First-principles data

| compound | symmetry | functional | remark | highest phonon wavenumber at q = 0 (without LO–TO splitting) [cm^-1] |
|---|---|---|---|---|
| Mg2SnZnO4 | P2/m | PBEsol | without LO-TO splitting | 520 |
| CrFe3 | No. 194 | MACE-MPA-0 (machine-learned potential) | without LO-TO splitting | 153 |
| HfPd9Si2 | P4/mmm | PET-MAD-S 1.6 (machine-learned potential) | without LO-TO splitting | 232 |
| Sr2Cu2Al | No. 166 | PET-OMat-S (machine-learned potential) | without LO-TO splitting | 318 |
| Ru2CoAl4 | No. 166 | MACE-MPA-0 (machine-learned potential) | without LO-TO splitting | 334 |
| SnSi6C7 | No. 44 | PET-OMat-S (machine-learned potential) | without LO-TO splitting | 885 |
| PbSnGePAs | No. 1 | PET-MAD-S 1.6 (machine-learned potential) | without LO-TO splitting | 311 |
| CaSbO3 | C2/m | PBEsol | without LO-TO splitting | 606 |